First-principles data

Task: estimate the HSE06 result for tetragonal IrNiSi (P4/nmm) (remark: doubtful: it includes the strain energy of another functional's geometry).
Answer: formation energy from the elements -0.56 eV atom⁻¹

Task: estimate the PBEsol result for the (10-11) surface of Ta7Fe6 (R-3m) (8.4 Å film).
Answer: electron work function 4.29 eV

Task: estimate the PBEsol result for monoclinic ordered Mo0.5W0.5Ni4 (P2/m).
Answer: formation energy from the elements 0.15 eV atom⁻¹

Task: estimate the AM05 result for a neutral potassium vacancy (14-fold site) in tetragonal ordered KLiS0.5Se0.5 (P4mm) (24 atoms per supercell, pure elements as reference) (remark: doubtful: it includes the strain energy of another functional's geometry).
Answer: E_form 2.76 eV

Q: What does PBEsol give for neutral antisite niobium on the zinc sublattice in tetragonal NbRh2Zn (I4/mmm) (cell size N_atoms = 32)?
A: The electronic density of states near the Fermi level (within about 0.4 eV) is 0.464 states/eV per atom.

Q: What does r²SCAN give for a niobium-for-scandium substitution (next to 7 Ga) in orthorhombic Sc4PdGa3 (Pmm2) (1 in every 16 substituted)?
A: The substitution energy E_sub is 1.05 eV.

Q: What does HSE06 give for a neutral argon interstitial defect in orthorhombic Cu2SiSe3 (Imm2) (30 atoms per supercell, pure elements as reference) (remark: doubtful: it includes the strain energy of another functional's geometry)?
A: The E_form is 4.01 eV.

Q: What does HSE06 give for triclinic Ag4Al5 (P-1)?
A: The electronic density of states near the Fermi level (within about 0.2 eV) is 0.256 states/eV per atom.

Task: estimate the r²SCAN result for the (11-20) face of hexagonal ordered YTe0.5Se0.5 (P63/mmc) (film 4.1 angstroms in thickness).
Answer: electron work function 3.58 eV

Task: estimate the LDA result for a neutral indium vacancy in trigonal Sc3In2AlN6 (P-3m1) (36 atoms per supercell, pure elements as reference) (remark: doubtful: it includes the strain energy of another functional's geometry).
Answer: E_form 5.22 eV

Q: What does PBEsol give for a neutral native yttrium interstitial in hexagonal La3Y2Sn3 (P63/mcm) (32 atoms per supercell, pure elements as reference)?
A: The E_form is 1.01 eV.

Task: estimate the r²SCAN result for the (100) surface of Mg4Bi2N (I4/mmm) (6.5 Å film).
Answer: calculated Eg 0.00 eV